DFT results

* YCoSi2 [Cmcm], averaged over orientations, single crystal with fully diffuse surfaces: r2SCAN+SOC + a Boltzmann size-effect model (remark: not checked against measurements; its bulk resistivity comes from a calculation that missed its lab check) 295 K resistivity of a square nanowire, 5 nm × 5 nm cross-section 76.1 micro-ohm cm, 295 K resistivity of a square nanowire, 10 nm × 10 nm cross-section 56.0 micro-ohm cm, 295 K resistivity of a square nanowire, 20 nm × 20 nm cross-section 46.3 micro-ohm cm, 295 K resistivity of a square nanowire, 50 nm × 50 nm cross-section 40.8 micro-ohm cm